First-principles data

Crystal, Space group, Method, Result
La3MgN3, P4/mmm, DFT (r2SCAN), ε2^inter(0.5 eV) 15; ε2^inter(0.75 eV) 8.5; ε2^inter(1 eV) 6.1; ε2^inter(1.25 eV) 6.8; ε2^inter(1.5 eV) 5.6; ε2^inter(2 eV) 5.6
ZrGa3, I4/mmm, DFT (r2SCAN), ε2^inter(3 eV) 31; ε2^inter(5 eV) 11
rhombohedral Ti3AgSe6, R-3, DFT (r2SCAN), ε2^inter(0.5 eV) 9.6; ε2^inter(0.75 eV) 9.5; ε2^inter(1 eV) 11; ε2^inter(1.25 eV) 14; ε2^inter(1.5 eV) 11; ε2^inter(2 eV) 8.2
HfZrC, C2/m, DFT (r2SCAN), ε2^inter(3 eV) 8.5; ε2^inter(5 eV) 8.4
tetragonal InAgCa2, P4/mmm, DFT (r2SCAN), ε2^inter(3 eV) 6.9; ε2^inter(5 eV) 3.8
tetragonal Al2CoFe, P4/mmm, DFT (r2SCAN), ε2^inter(3 eV) 11; ε2^inter(5 eV) 10
orthorhombic Al2AgY, Cmcm, DFT (r2SCAN), ε2^inter(3 eV) 16; ε2^inter(5 eV) 6.8
tetragonal Pd3Co, P4/mmm, DFT (r2SCAN), ε2^inter(3 eV) 11; ε2^inter(5 eV) 5.0
tetragonal In8PdNa2, P4/mmm, DFT (r2SCAN), ε2^inter(0.5 eV) 123; ε2^inter(0.75 eV) 74; ε2^inter(1 eV) 53; ε2^inter(1.25 eV) 44; ε2^inter(1.5 eV) 40; ε2^inter(2 eV) 18
Na4Zn2SnGe, Amm2, DFT (r2SCAN), ε2^inter(0.5 eV) 2.0; ε2^inter(0.75 eV) 2.8; ε2^inter(1 eV) 3.6; ε2^inter(1.25 eV) 7.4; ε2^inter(1.5 eV) 11; ε2^inter(2 eV) 24
tetragonal NbTiHf2N, P4/mmm, DFT (r2SCAN), ε2^inter(0.5 eV) 47; ε2^inter(0.75 eV) 48; ε2^inter(1 eV) 37; ε2^inter(1.25 eV) 30; ε2^inter(1.5 eV) 26; ε2^inter(2 eV) 20
monoclinic CuAgS4, P2/c, DFT (r2SCAN), ε2^inter(0.5 eV) 9.0; ε2^inter(0.75 eV) 32; ε2^inter(1 eV) 22; ε2^inter(1.25 eV) 17; ε2^inter(1.5 eV) 15; ε2^inter(2 eV) 4.4
cubic Ga2IrRh, Fm-3m, DFT (r2SCAN), ε2^inter(0.5 eV) 18; ε2^inter(0.75 eV) 23; ε2^inter(1 eV) 24; ε2^inter(1.25 eV) 21; ε2^inter(1.5 eV) 16; ε2^inter(2 eV) 16
tetragonal Zn2BaGe2, P4/nmm, DFT (r2SCAN), ε2^inter(3 eV) 19; ε2^inter(5 eV) 7.4
LaCu2Al4Si, P4/nmm, DFT (r2SCAN), ε2^inter(3 eV) 24; ε2^inter(5 eV) 7.5
monoclinic Ni4La3Si2, C2/m, DFT (r2SCAN), ε2^inter(0.5 eV) 67; ε2^inter(0.75 eV) 46; ε2^inter(1 eV) 36; ε2^inter(1.25 eV) 27; ε2^inter(1.5 eV) 21; ε2^inter(2 eV) 17
tetragonal HfSe, I41md, DFT (r2SCAN), ε2^inter(0.5 eV) 8.6; ε2^inter(0.75 eV) 12; ε2^inter(1 eV) 21; ε2^inter(1.25 eV) 30; ε2^inter(1.5 eV) 32; ε2^inter(2 eV) 15
monoclinic SnNb6Ti2, C2/m, DFT (r2SCAN), ε2^inter(0.5 eV) 115; ε2^inter(0.75 eV) 79; ε2^inter(1 eV) 59; ε2^inter(1.25 eV) 41; ε2^inter(1.5 eV) 33; ε2^inter(2 eV) 25
TiV3Fe4, P4/mmm, DFT (r2SCAN), ε2^inter(3 eV) 22; ε2^inter(5 eV) 9.4
Co2Pt3, I4/mmm, DFT (r2SCAN), ε2^inter(3 eV) 13; ε2^inter(5 eV) 6.3
orthorhombic RuMn2, Cmcm, DFT (r2SCAN), ε2^inter(3 eV) 21; ε2^inter(5 eV) 8.5
Zr2TiAuO, P4/mmm, DFT (r2SCAN), ε2^inter(0.5 eV) 64; ε2^inter(0.75 eV) 44; ε2^inter(1 eV) 34; ε2^inter(1.25 eV) 28; ε2^inter(1.5 eV) 25; ε2^inter(2 eV) 20
monoclinic Sc6AsP2Te3, C2/m, DFT (r2SCAN), ε2^inter(0.5 eV) 3.4; ε2^inter(0.75 eV) 3.8; ε2^inter(1 eV) 2.3; ε2^inter(1.25 eV) 4.0; ε2^inter(1.5 eV) 7.9; ε2^inter(2 eV) 9.0
Ba2IrNSe, P4/mmm, r²SCAN+rVV10, ε2^inter(3 eV) 4.4; ε2^inter(5 eV) 6.6
eta-TiNi3, P63/mmc, DFT (r2SCAN), ε2^inter(3 eV) 21; ε2^inter(5 eV) 7.4
hexagonal Ti3Hf2Sc, P-62m, DFT (r2SCAN), ε2^inter(3 eV) 15; ε2^inter(5 eV) 7.7
Sr3PdSn3Ge2, P-62m, DFT (r2SCAN), ε2^inter(0.5 eV) 54; ε2^inter(0.75 eV) 21; ε2^inter(1 eV) 22; ε2^inter(1.25 eV) 30; ε2^inter(1.5 eV) 23; ε2^inter(2 eV) 17
tetragonal AuAgPd2, P4/mmm, DFT (r2SCAN), ε2^inter(0.5 eV) 32; ε2^inter(0.75 eV) 29; ε2^inter(1 eV) 28; ε2^inter(1.25 eV) 23; ε2^inter(1.5 eV) 18; ε2^inter(2 eV) 14
tetragonal AlIr2B2, I4/mmm, DFT (r2SCAN), ε2^inter(3 eV) 12; ε2^inter(5 eV) 11
MoPt2Si3, Pmc21, DFT (r2SCAN), ε2^inter(0.5 eV) 20; ε2^inter(0.75 eV) 8.8; ε2^inter(1 eV) 7.4; ε2^inter(1.25 eV) 7.8; ε2^inter(1.5 eV) 12; ε2^inter(2 eV) 18
BaPd2Al, R-3m, DFT (r2SCAN), ε2^inter(3 eV) 7.3; ε2^inter(5 eV) 3.6
Ba4Re6O19, I23, DFT (r2SCAN), ε2^inter(0.5 eV) 36; ε2^inter(0.75 eV) 19; ε2^inter(1 eV) 7.7; ε2^inter(1.25 eV) 3.6; ε2^inter(1.5 eV) 5.2; ε2^inter(2 eV) 3.4